Simulation summary

formula  system  method  remark  electric quadrupole coupling constant C_Q of the O-17 nucleus [MHz]
InGaZnO₄ quenched into the amorphous state at 3 K ps⁻¹  O atom (bonded to 2 In, 1 Ga and 1 Zn at 1.89 to 2.25 Å), quenched sample no. 8, free of defects  r2SCAN with semicore states  such values missed their lab check; a learned potential made the glass  1.64